Calculated properties

We ran r²SCAN ΔSCF on the Na–H complex (Na_{Cd}–Hᵢ) in zinc-blende cadmium(II) telluride (charge 0, atom: Cd with 4 Te at 2.79 to 2.91 Å and 1 Na at 3.28 Å, 3.3 Å from the defect) (remark: such values missed their lab check, which had only other elements) and found that its E_B(Cd 3d) − E_B(Cd 3d, perfect crystal) is 0.00 eV, its initial-state term of ΔE_B(Cd 3d) (defective minus perfect crystal) is 0.01 eV and its final-state term of the Cd 3d CLS (referenced to the defect-free bulk) is -0.01 eV. We ran harmonic transition-state theory on rev-vdW-DF2 on the reaction Rh(MeCp)(chd)* → Rh(cyclo[C(CH2)CHCHCHCH])(chd)* + H* on Rh(111) precovered with 10.2 H per nm² (1.57 nm² cell, chd: 1,3-cyclohexadiene) (remark: this method missed its lab check on clean surfaces' barriers; any barrier to entering the layer is left out; may be too fast, as any rise to the separated fragments isn't counted) and found that its log10(s_r) at 300 °C, with s_r the reactive sticking coefficient without blocking by the layer is 0.0. When the etch step (*Si)SiH3 + *Ge-H → *Si-*Ge + SiH4(g) (SiH4 leaving, with a neighbour's H; once the site has reacted with 2 H2) on Si₀.₅Ge₀.₅(100)-(2×1):H (one H per dimer atom) (Si center with initial d(Si–H) = 1.48, 1.49, 1.49 Å and d(Si–Si) = 2.35 Å, breaking the 2.35 Å bond, cell area 1.22 nm²) is calculated with HSE06-D3(BJ)//r²SCAN+rVV10 (remark: its k-points omit Γ, so the gap may be too wide; one random arrangement of the alloy), the theoretical thin-slab energy gap before the reaction step, taking surface states into account is 2.21 eV, the pre-reaction highest occupied energy level of the slab with respect to vacuum is -5.31 eV, the vacuum-aligned LUMO level of the starting slab is -3.10 eV and the theoretical gap between the highest occupied and lowest unoccupied levels of the thin slab at the TS, including surface states is 0.95 eV. When a Ga atom (bonded to 5 O at 1.86 to 2.09 Å) in gallium zinc oxide (amorphous, 2 Ga per 1 Zn) (non-defective cell, melt-quench realization 3) is calculated with r2SCAN (remark: such values missed their lab check; a learned potential made the glass), the ⁷¹Ga quadrupole coupling constant (C_Q) is -11.0 MHz and the electric field gradient asymmetry parameter is 0.84.